Simulation summary

Task: estimate the PET-OMat-S (machine-learned potential) result for FeCoB2 (No. 11).
Answer: polycrystalline shear modulus in the Voigt-Reuss-Hill approximation 144.2 GPa and Hill Young's modulus EH 369.2 GPa

Q: What does r²SCAN+D3(BJ) give for zinc-blende ZnSe (F-43m)?
A: The bulk elastic modulus is 69 GPa.
Measurements on it find a bulk modulus of 62.4 GPa (zincblende).

Task: estimate the DFT (LDA) result for LiOH (No. 129) (+2% biaxial strain in the (001) plane).
Answer: lowest Γ-point phonon frequency excluding acoustic modes (imaginary reported as negative) 272.6 cm⁻¹, direction-averaged optical dielectric constant 2.469, long-wavelength index of refraction (isotropic average) 1.571 and signed birefringence (nε − nω) -0.036
In experiments on unstrained LiOH (P4/nmm), the refractive index is 1.464.

Task: estimate the GFN1-xTB (tight binding) result for ordered In0.5Ga1.5O3 (No. 8) (+4.5% biaxial strain in the (001) plane).
Answer: volume 12.6 A^3/atom